Calculated properties

| Crystal | Space group | Functional | Density [g/cm³] | Energy above competing phases [meV/atom] | Cohesive energy [eV/atom] | measured |
|---|---|---|---|---|---|---|
| IrPS | P213 | r2SCAN+rVV10 | 9.38 | 14 | 5.62 | IrPS (pyrite type): density = 9.4 g/cm³ (298 K, X-ray density) |